First-principles data

Ca5Ti2Sb6 (space group Pbam) / DFT-HSE06 / calculated minimum direct band gap 1.04 eV / calculated energy gap including spin-orbit interaction 0.91 eV
AuLiSe (space group Cmcm) / DFT-HSE06 / calculated minimum direct band gap 2.75 eV
TcMoTe2 (space group Pm) / r2SCAN+rVV10 / magnetization M 0.00 μ_B/atom
AlB2-type zirconium diboride / DFT-r2SCAN / calculated bandgap energy 0.00 eV